Simulation summary

* WPd5Cu4 in P4/mmm, (110) surface, 7.9 Å film: r2SCAN+SOC workfunction 4.84 eV
* AgBF4 in Cmcm, No. 63, substitutional chlorine on the fluorine site (site 1 of 2), 1-in-24 replacement: HSE06 calculated largest spacing between adjacent energy levels near the Fermi level 4.842 eV, calculated energy of the lowest unoccupied state relative to the highest occupied state 4.842 eV
* CsH2I in Pmmn, No. 59: PBEsol (remark: without LO-TO splitting) highest-frequency Γ mode without LO–TO splitting 4045 cm⁻¹
* ordered ZrTa0.5Nb0.5Te4 in P-3m1, No. 164: r2SCAN+D3(BJ) N(E) within ~0.4 eV of E_F 0.463 states/eV per atom